Computed values

r²SCAN gives H_i in low-density a-InGaZnO4 (ρ = 5.53 g/cm³) (mean over O sites bonded to 3 Ga) (remark: a learned potential made the glass; not checked against measurements) a ΔE vs the average O site for the +1 charge state of 0.14 eV.

r²SCAN predicts that oxygen vacancy in amorphous indium–gallium–zinc oxide (In:Ga:Zn atomic ratio 2:1:3) (mean over O sites bonded to 2 In + 1 Zn) (remark: a learned potential made the glass; not checked against measurements) has a ΔE vs the average O site for the +2 charge state of -0.08 eV.